Calculated properties

* tetragonal MgCuAs [P4/nmm, #129]: HSE06 calculated direct gap E<sub>g</sub>^dir 0.36 eV, ρ<sub>calc</sub> 5.43 g/cm^3, energy relative to the most stable decomposition products 6 meV per atom
* rhombohedral RbH<sub>3</sub>ClF<sub>3</sub> [R3, #146]: r2SCAN calculated direct gap E<sub>g</sub>^dir 6.39 eV
* arsenolite (As<sub>4</sub>O<sub>6</sub>) [Fd-3m, #227]: r2SCAN calculated direct gap E<sub>g</sub>^dir 4.62 eV [experimental value: band gap 4.0 eV (senarmontite type)]
* tetragonal RbCd<sub>2</sub>SbBr<sub>2</sub> [P-4m2, #115]: r2SCAN+rVV10 calculated direct gap E<sub>g</sub>^dir 1.00 eV